Simulation summary

## BrSbSe (space group Pnma, orthorhombic), (100) slab
r2SCAN+rVV10 results
surface energy: 0.22 J/m²

## Ce4Ge5Si2 (space group P2/m, monoclinic)
r2SCAN results
remark: the magnetic order is undecided
largest atomic moment: 0.89 μB
magnetisation: 0.00 T
size of the spin polarisation at Fermi level: 0.00 %
lead of parallel spins over the best other order: -7 meV per magnetic atom